Simulation summary

| compound | space group | functional | remark | result |
|---|---|---|---|---|
| Rb2HfBr6 | Fm-3m, No. 225 | PET-MAD-S 1.6 (machine-learned potential) | without LO-TO splitting | highest-frequency Γ mode without LO–TO splitting 207 cm-1 |
| Li5BrI4 | I4/mmm | PBEsol | - | calculated bandgap energy 4.27 eV |